Computed values

Q: What does GGA-PBE give for ordered CsCaBr1.75Cl1.25 (space group Pm)?
A: The ΔE_f is -2.14 eV atom⁻¹.

Task: estimate the r2SCANh result for zinc-blende ZnO.
Answer: ΔE_f -1.66 eV atom⁻¹
When ZnO (P63mc) is measured, the formation enthalpy is -1.8048 eV/atom (298.15 K).

Task: estimate the r²SCAN result for ZnSnNCl (space group Pna21).
Answer: ΔE_f -0.40 eV atom⁻¹

Task: estimate the r2SCAN+rVV10 result for Cd3B2O4F4 (space group C2).
Answer: ΔE_f -2.36 eV atom⁻¹